Compound	Symmetry	Case	Method	Remark	Result
monoclinic ZrO2	P21/c	In on Zr's site, net spin 1 μB at charge 0 and 0 μB at charge -1	DD-r2SCAN	the same atoms are lower as another defect; such values missed their lab check	effective phonon frequency ħΩ for charge state 0 in the 0/-1 configuration coordinate diagram 33 meV; energy released on relaxing charge state -1 from the equilibrium geometry of charge state 0 to its own 1.48 eV; Huang–Rhys S of the final charge state -1 after a vertical transition at the geometry of charge state 0 36; effective phonon frequency ħΩ for charge state -1 in the 0/-1 configuration coordinate diagram 37 meV; emission bandwidth at 0 K for electron capture by a center of charge 0 0.63 eV
beta-Si3N4	P63/m	interstitial H, net spin 1 μB at charge 0 and 0 μB at charge -1, in a metastable form at charge 0	r2SCAN meta-GGA	one charge is never the lowest (negative U); such values missed their lab check	effective phonon frequency ħΩ for charge state 0 in the 0/-1 configuration coordinate diagram 61 meV; energy released on relaxing charge state -1 from the equilibrium geometry of charge state 0 to its own 1.71 eV; Huang–Rhys S of the final charge state -1 after a vertical transition at the geometry of charge state 0 21; effective phonon frequency ħΩ for charge state -1 in the 0/-1 configuration coordinate diagram 79 meV; emission bandwidth at 0 K for electron capture by a center of charge 0 0.83 eV
monoclinic HfO2	P21/c	Na on Hf's site, net spin 1 μB at charge 0 and 0 μB at charge -1, in a metastable form at charge 0	DD-r2SCAN	such values missed their lab check	effective phonon frequency ħΩ for charge state 0 in the 0/-1 configuration coordinate diagram 29 meV; energy released on relaxing charge state -1 from the equilibrium geometry of charge state 0 to its own 1.52 eV; Huang–Rhys S of the final charge state -1 after a vertical transition at the geometry of charge state 0 41; effective phonon frequency ħΩ for charge state -1 in the 0/-1 configuration coordinate diagram 33 meV; emission bandwidth at 0 K for electron capture by a center of charge 0 0.57 eV
InP	-	In vacancy, net spin 2 μB at charge -1 and 1 μB at charge -2	r2SCAN meta-GGA	the same atoms are lower as another defect; the spin is unsure; such values missed their lab check	effective phonon frequency ħΩ for charge state -1 in the -1/-2 configuration coordinate diagram 9 meV; energy released on relaxing charge state -2 from the equilibrium geometry of charge state -1 to its own 0.18 eV; Huang–Rhys S of the final charge state -2 after a vertical transition at the geometry of charge state -1 14; effective phonon frequency ħΩ for charge state -2 in the -1/-2 configuration coordinate diagram 12 meV